Simulation summary

With learned potential, on a structure that it relaxed and DFT didn't, we obtain for the (100) surface of Ca3AlAs3 in Pnma an E<sub>ads</sub>(Cl) from an ML potential on its own relaxed geometry without DFT relaxation of -1.88 eV, an E<sub>ads</sub> of CO (MLIP energy and geometry, no DFT relaxation) of -0.35 eV and a Cl adsorption energy minus CO adsorption energy from a machine-learned potential (geometry optimised with that potential, not DFT) of -1.53 eV.
Calculations on a (001) slab of Hf<sub>2</sub>Te in P4/nmm (slab: large) with learned potential, on a structure that it relaxed and DFT didn't yield an E<sub>ads</sub>(Cl) from an ML potential on its own relaxed geometry without DFT relaxation of -0.72 eV.
With learned potential, on a structure that it relaxed and DFT didn't, we obtain for a (0001) slab of Mg<sub>3</sub>Ag in P6<sub>3</sub>/mmc an E<sub>ads</sub>(Cl) from an ML potential on its own relaxed geometry without DFT relaxation of -2.08 eV, an E<sub>ads</sub> of OH (MLIP energy and geometry, no DFT relaxation) of -1.98 eV and a Cl adsorption energy minus OH adsorption energy from a machine-learned potential (geometry optimised with that potential, not DFT) of -0.09 eV.
With learned potential, on a structure that it relaxed and DFT didn't, we obtain for a (102) slab of Zn<sub>2</sub>Al in P4/nmm (slab: large) an E<sub>ads</sub>(Cl) from an ML potential on its own relaxed geometry without DFT relaxation of -1.44 eV, an E<sub>ads</sub> of OH (MLIP energy and geometry, no DFT relaxation) of -1.27 eV and a Cl adsorption energy minus OH adsorption energy from a machine-learned potential (geometry optimised with that potential, not DFT) of -0.17 eV.